Crystal  Case  Functional  Zn-O Wiberg bond order (bond to the leaving group)  Intrinsic atomic orbital charge on the central Zn [e]  Intrinsic atomic orbital charge on the leaving O [e]
second transition state in the aqueous cleavage of the Zn-O bond of Zn(OH)(H2O)2-OZn(OH)(H2O)2 (a cluster model of an oxide of In, Ga, Zn or Sn, such as IGZO or ITO) by NH2OH (by its O)  3 further explicit waters, etchant at 1 mol/L, a path on which the metal first binds the new group; at this point: Zn-O breaks  ωB97M-V/SMD//B3LYP-D4  0.04  1.54  -1.10
first transition state in the aqueous cleavage of the Zn-O bond of Zn(OH)(H2O)2-OSn(OH)3 (a cluster model of an oxide of In, Ga, Zn or Sn, such as IGZO or ITO) by HF with H3O⁺  3 further explicit waters, etchant at 1 mol/L, its parts already together, a path on which the metal first binds the new group; at this point: Zn-F forms  ωB97M-V/SMD//B3LYP-D4  0.17  1.58  -0.97
intermediate in the aqueous cleavage of the Zn-O bond of Zn(OH)(H2O)2-OGa(OH)2(H2O) (a cluster model of an oxide of In, Ga, Zn or Sn, such as IGZO or ITO) by H3PO4  3 further explicit waters, etchant at 1 mol/L, a path on which the metal first binds the new group; at this point: with the bond whole and a new group other than water on the metal  ωB97M-V/SMD//B3LYP-D4  0.13  1.58  -0.95
the second transition state in the aqueous cleavage of the Zn-O bond of Zn(OH)(H2O)2-OGa(OH)2(H2O) (a cluster model of an oxide of In, Ga, Zn or Sn, such as IGZO or ITO) by oxalic acid  3 further explicit waters, etchant at 1 mol/L, a path on which the metal first binds the new group; at this point: Zn-O forms  ωB97M-V/SMD//B3LYP-D4  0.15  1.57  -0.95